Computed values

crystal  functional  work of separation [J/m²]  shortest distance across [Å]  interface dipole [eV]
P21/c La2SiO5 (10-1) on an I4/mmm K2HgO2 (001) substrate  r²SCAN+rVV10  0.386  2.38  2.03